DFT results

When Mg$_{4}$Zn$_{3}$O$_{7}$ in R$\bar{3}$m (uniaxial [0001] strain of +1.5%) is calculated with PBEsol, the mean transverse strain is -0.324 %.